Simulation summary

Task: estimate the PET-OMat-S (machine-learned potential) result for rhombohedral ordered AlP0.5As0.5 in R3m ((0001) plane strained biaxially by +1.5%).
Answer: mean atomic volume 23 Å3/atom

Task: estimate the GGA-PBEsol result for monoclinic NiCo2VSi2 in P2_1/m (-1% uniaxial strain parallel to [001]).
Answer: longest Co bond length in the first coordination shell 2.744 Å and average strain perpendicular to the loading direction 0.391 %

Task: estimate the SevenNet-l3i5+D3(BJ) (machine-learned potential) result for trigonal ordered Cd0.5Hg0.5Se in P3m1.
Answer: mean atomic volume 29 Å3/atom

Task: estimate the r2SCAN+rVV10 result for tetragonal ZrSiGe2 in P-4m2.
Answer: theoretical energy band gap 0.0 eV